Calculated properties

r2SCAN + spin-orbit coupling gives conduction electrons in AuAsO3 in C2/m, monoclinic (remark: The undoped crystal's own electrons and holes change the coefficient by 10 μV/K or more up to 10²⁰ per cm³ at 300 K, up to 10²⁰ at 600 K and up to 10²⁰ at 900 K, and the second set's often at heavier doping and lower temperature too. Those values hang on the overlap, and on giving electrons and holes the same relaxation time. r2SCAN can close a real gap. HSE06 gives these bands a gap of 0.30 eV) a thermoelectric power at 600 K and a carrier density of 1e+18 cm⁻³ of -10 μV/K, a thermoelectric power at 600 K and a carrier density of 1e+19 cm⁻³ of -15 μV/K, a thermoelectric power at 600 K and a carrier density of 1e+20 cm⁻³ of -57 μV/K and a thermoelectric power at 600 K and a carrier density of 1e+21 cm⁻³ of -36 μV/K.

HSE06 + spin-orbit coupling gives p-type conduction in alphaII-VO(PO4) a thermoelectric power at 600 K and a carrier density of 1e+18 cm⁻³ of 703 μV/K, a thermoelectric power at 600 K and a carrier density of 1e+19 cm⁻³ of 505 μV/K, a thermoelectric power at 600 K and a carrier density of 1e+20 cm⁻³ of 310 μV/K and a thermoelectric power at 600 K and a carrier density of 1e+21 cm⁻³ of 140 μV/K.

r2SCAN + spin-orbit coupling predicts that conduction electrons in Bi2Sn3Se6 in R-3m, rhombohedral (remark: The undoped crystal's own electrons and holes change the coefficient by 10 μV/K or more up to 10²⁰ per cm³ at 300 K, up to 10²⁰ at 600 K and up to 10²⁰ at 900 K, and the second set's often at heavier doping and lower temperature too. Those values, of which some even have their sign reversed, hang on the overlap, and on giving electrons and holes the same relaxation time. r2SCAN can close a real gap. HSE06 gives these bands a gap of 0.06 eV) has a thermoelectric power at 600 K and a carrier density of 1e+18 cm⁻³ of 102 μV/K, a thermoelectric power at 600 K and a carrier density of 1e+19 cm⁻³ of 91 μV/K and a thermoelectric power at 600 K and a carrier density of 1e+20 cm⁻³ of -19 μV/K.

HSE06 + spin-orbit coupling predicts that conduction electrons in Na2CrO4 in Cmcm, orthorhombic has a thermoelectric power at 600 K and a carrier density of 1e+18 cm⁻³ of -799 μV/K, a thermoelectric power at 600 K and a carrier density of 1e+19 cm⁻³ of -600 μV/K, a thermoelectric power at 600 K and a carrier density of 1e+20 cm⁻³ of -402 μV/K and a thermoelectric power at 600 K and a carrier density of 1e+21 cm⁻³ of -209 μV/K.